Computed values

r²SCAN gives Ni<sub>5</sub>B<sub>2</sub> in C2/c a mass per unit volume of 8.26 g/cc, a formation energy with respect to competing phases of 1 meV/atom, an energy of cohesion of 5.33 eV/atom and a total density of states (TDOS) at E<sub>F</sub> of 0.47 per eV per atom.
r²SCAN gives Th<sub>2</sub>Ge in I4/mcm a mass per unit volume of 10.62 g/cc, a formation energy with respect to competing phases of -12 meV/atom, an energy of cohesion of 5.89 eV/atom and a total density of states (TDOS) at E<sub>F</sub> of 0.60 per eV per atom.